Simulation summary

- C2TaZr (P4/mmm, no. 123), neutral Ta on the Zr site, calculated in a cell of 32 atoms: LAK average DOS within approximately ±0.4 eV of the Fermi level 0.243 states/eV per atom